4H-silicon carbide, interstitial Ni atom, in its lowest form at each charge / HSE06 hybrid DFT (remark: not checked against measurements) / hydrostatic strain-induced shift in formation energy for charge state q = 0 at ΔV/V = -1.5%: 185 meV / hydrostatic strain-induced shift in formation energy for charge state q = 0 at ΔV/V = +1.5%: -176 meV / ΔE_form (-2% biaxial strain, (001) plane, q = 0): 444 meV / ΔE_form (+2% biaxial strain, (001) plane, q = 0): -421 meV / strain-induced shift in formation energy for the lowest-energy defect orientation, uniaxial stress along [100], -1% strain, q = 0: 85 meV / strain-induced shift in formation energy for the lowest-energy defect orientation, uniaxial stress along [100], +1% strain, q = 0: -86 meV
Ag in Fm-3m, Sc on Ag's site / GGA-PBEsol (remark: this method missed its lab check) / ΔEf at a hydrostatic volume change ΔV/V0 = -1.5%: 42 meV / ΔEf at a hydrostatic volume change ΔV/V0 = +1.5%: -40 meV / formation energy relative to the unstrained crystal at -2% biaxial strain in the (111) plane: 67 meV / formation energy relative to the unstrained crystal at +2% biaxial strain in the (111) plane: -45 meV / change in defect formation energy at -1% strain under uniaxial stress along [100]: 5 meV / change in defect formation energy at +1% strain under uniaxial stress along [100]: -5 meV
silicon-I, defect pair of an interstitial C atom and an interstitial H atom, in its lowest form at each charge / HSE06 hybrid DFT / formation energy relative to the unstrained crystal at -1.5% hydrostatic volume strain, charge -1, Fermi energy at the valence band edge: 54 meV / formation energy relative to the unstrained crystal at +1.5% hydrostatic volume strain, charge -1, Fermi energy at the valence band edge: -55 meV / change in defect formation energy at -2% biaxial strain in the (001) plane, most favorable orientation, charge state -1, Fermi level at the VBM: -384 meV / formation enthalpy change of the defect in charge state -1 with uniaxial loading along [110] to -1% strain, preferred orientation, Fermi energy at the valence-band edge: -187 meV / formation enthalpy change of the defect in charge state -1 with uniaxial loading along [110] to +1% strain, preferred orientation, Fermi energy at the valence-band edge: -120 meV
fcc copper, Co substitutional / GGA-PBEsol (remark: this method missed its lab check) / ΔEf at a hydrostatic volume change ΔV/V0 = -1.5%: -19 meV / ΔEf at a hydrostatic volume change ΔV/V0 = +1.5%: 18 meV / formation energy relative to the unstrained crystal at -2% biaxial strain in the (111) plane: -33 meV / formation energy relative to the unstrained crystal at +2% biaxial strain in the (111) plane: 32 meV / change in defect formation energy at -1% strain under uniaxial stress along [100]: -3 meV / change in defect formation energy at +1% strain under uniaxial stress along [100]: 2 meV
hexagonal lanthana in P-3m1, Cu-on-La substitution, in its lowest form at each charge / HSE06 hybrid DFT (remark: the supercell may bias an open shell's anisotropy; not checked against measurements) / formation energy relative to the unstrained crystal at -1.5% hydrostatic volume strain, charge -1, Fermi energy at the valence band edge: -45 meV / formation energy relative to the unstrained crystal at +1.5% hydrostatic volume strain, charge -1, Fermi energy at the valence band edge: 28 meV / ΔE_form (+2% biaxial strain, (001) plane, q = -1, EF at VBM): -220 meV / formation enthalpy change of the defect in charge state -1 with uniaxial loading along [100] to -1% strain, preferred orientation, Fermi energy at the valence-band edge: -50 meV / formation enthalpy change of the defect in charge state -1 with uniaxial loading along [100] to +1% strain, preferred orientation, Fermi energy at the valence-band edge: -67 meV
monoclinic zirconium dioxide in P2_1/c, defect pair of a Cl-on-O substitution and a vacancy on the O sublattice, in its lowest form at each charge / HSE06 hybrid DFT (remark: not checked against measurements) / formation energy relative to the unstrained crystal at -1.5% hydrostatic volume strain, charge +3, Fermi energy at the valence band edge: 162 meV / formation energy relative to the unstrained crystal at +1.5% hydrostatic volume strain, charge +3, Fermi energy at the valence band edge: -197 meV / ΔE_form (-2% biaxial strain, (001) plane, q = +3, EF at VBM): 30 meV / ΔE_form (+2% biaxial strain, (001) plane, q = +3, EF at VBM): -299 meV / formation energy change ΔE_form at the VBM for defect charge +3 (uniaxial stress ∥ [100], -1% strain): 16 meV / formation energy change ΔE_form at the VBM for defect charge +3 (uniaxial stress ∥ [100], +1% strain): -19 meV
cubic BAs in F-43m, As on B's site next to interstitial H, in its lowest form at each charge / HSE06 hybrid DFT (remark: not checked against measurements) / formation energy relative to the unstrained crystal at -1.5% hydrostatic volume strain, charge -1, Fermi energy at the valence band edge: 276 meV / formation energy relative to the unstrained crystal at +1.5% hydrostatic volume strain, charge -1, Fermi energy at the valence band edge: -271 meV / change in defect formation energy at -2% biaxial strain in the (001) plane, most favorable orientation, charge state -1, Fermi level at the VBM: 395 meV / formation enthalpy change of the defect in charge state -1 with uniaxial loading along [110] to -1% strain, preferred orientation, Fermi energy at the valence-band edge: 45 meV / formation enthalpy change of the defect in charge state -1 with uniaxial loading along [110] to +1% strain, preferred orientation, Fermi energy at the valence-band edge: -206 meV
C in Fd-3m, S on C's site, in its lowest form at each charge / HSE06 hybrid DFT / formation energy relative to the unstrained crystal at -1.5% hydrostatic volume strain, charge +2, Fermi energy at the valence band edge: 335 meV / formation energy relative to the unstrained crystal at +1.5% hydrostatic volume strain, charge +2, Fermi energy at the valence band edge: -326 meV / change in defect formation energy at -2% biaxial strain in the (001) plane, most favorable orientation, charge state +2, Fermi level at the VBM: 1080 meV / change in defect formation energy at +2% biaxial strain in the (001) plane, most favorable orientation, charge state +2, Fermi level at the VBM: -254 meV / formation enthalpy change of the defect in charge state +2 with uniaxial loading along [110] to -1% strain, preferred orientation, Fermi energy at the valence-band edge: 298 meV / formation enthalpy change of the defect in charge state +2 with uniaxial loading along [110] to +1% strain, preferred orientation, Fermi energy at the valence-band edge: -65 meV
zinc-blende aluminum arsenide, Al-on-As antisite, in its lowest form at each charge / HSE06 hybrid DFT (remark: not checked against measurements) / formation energy relative to the unstrained crystal at -1.5% hydrostatic volume strain, charge -1, Fermi energy at the valence band edge: 74 meV / formation energy relative to the unstrained crystal at +1.5% hydrostatic volume strain, charge -1, Fermi energy at the valence band edge: -77 meV / change in defect formation energy at -2% biaxial strain in the (001) plane, most favorable orientation, charge state -1, Fermi level at the VBM: -59 meV / change in defect formation energy at +2% biaxial strain in the (001) plane, most favorable orientation, charge state -1, Fermi level at the VBM: -321 meV / formation enthalpy change of the defect in charge state -1 with uniaxial loading along [110] to -1% strain, preferred orientation, Fermi energy at the valence-band edge: -97 meV / formation enthalpy change of the defect in charge state -1 with uniaxial loading along [110] to +1% strain, preferred orientation, Fermi energy at the valence-band edge: -79 meV
corundum (aluminum oxide), Sn-on-Al substitution, in its lowest form at each charge / HSE06 hybrid DFT (remark: not checked against measurements) / formation energy relative to the unstrained crystal at -1.5% hydrostatic volume strain, charge +1, Fermi energy at the valence band edge: 222 meV / formation energy relative to the unstrained crystal at +1.5% hydrostatic volume strain, charge +1, Fermi energy at the valence band edge: -214 meV / ΔE_form (-2% biaxial strain, (001) plane, q = +1, EF at VBM): 559 meV / ΔE_form (+2% biaxial strain, (001) plane, q = +1, EF at VBM): -306 meV / formation energy change ΔE_form at the VBM for defect charge +1 (uniaxial stress ∥ [100], -1% strain): 96 meV / formation energy change ΔE_form at the VBM for defect charge +1 (uniaxial stress ∥ [100], +1% strain): -55 meV
beta-Ga2O3 in C2/m, Bi on Ga's site, in its lowest form at each charge / HSE06 hybrid DFT (remark: the supercell may bias an open shell's anisotropy; not checked against measurements) / formation energy relative to the unstrained crystal at -1.5% hydrostatic volume strain, charge +1, Fermi energy at the valence band edge: 234 meV / formation energy relative to the unstrained crystal at +1.5% hydrostatic volume strain, charge +1, Fermi energy at the valence band edge: -231 meV / ΔE_form (-2% biaxial strain, (001) plane, q = +1, EF at VBM): 448 meV / ΔE_form (+2% biaxial strain, (001) plane, q = +1, EF at VBM): -362 meV / formation energy change ΔE_form at the VBM for defect charge +1 (uniaxial stress ∥ [100], -1% strain): 40 meV / formation energy change ΔE_form at the VBM for defect charge +1 (uniaxial stress ∥ [100], +1% strain): -39 meV
cubic indium(III) oxide, Cr-on-In substitution, in its lowest form at each charge / HSE06 hybrid DFT (remark: the supercell may bias an open shell's anisotropy; not checked against measurements) / hydrostatic strain-induced shift in formation energy for charge state q = 0 at ΔV/V = -1.5%: -139 meV / hydrostatic strain-induced shift in formation energy for charge state q = 0 at ΔV/V = +1.5%: 132 meV / change in defect formation energy at -2% biaxial strain in the (001) plane, most favorable orientation, charge state 0: -188 meV / change in defect formation energy at +2% biaxial strain in the (001) plane, most favorable orientation, charge state 0: 182 meV / strain-induced shift in formation energy for the lowest-energy defect orientation, uniaxial stress along [110], -1% strain, q = 0: -36 meV / strain-induced shift in formation energy for the lowest-energy defect orientation, uniaxial stress along [110], +1% strain, q = 0: 25 meV